First-principles data

| Compound | Space group | Functional | Calculated band gap [eV] |
|---|---|---|---|
| InGaAg₂O₄ | P3̄m1, #164 | HSE06 | 1.75 |